Calculated properties

CsSnI2Cl (P4/mmm)
functional: optB88-vdW
remark: doubtful: the cell and its end members may not have kept one structure
energy relative to the composition-weighted average of CsSnI₃ and CsSnCl₃ in their Pm3̄m forms: 5.722 meV/atom